Simulation summary

crystal & system & method & remark & EV-referenced ε(+4/+3) of bixbyite In2O3 [eV] \\
\hline
oxygen vacancy complexed with 2 H in the vicinity of the interface of amorphous Al2O3 with bixbyite-type In2O3(001) & 0.0 Å into the bixbyite In2O3 from interface 1 & r2SCAN meta-GGA & one site in one model; a metastable level in HSE06; the passivant doesn't stay bonded at the defect; a nearby site is lower; a lower state of another sort isn't counted; its depth differs with its charge; the same calculation in HSE06 missed its lab check & 1.48 \\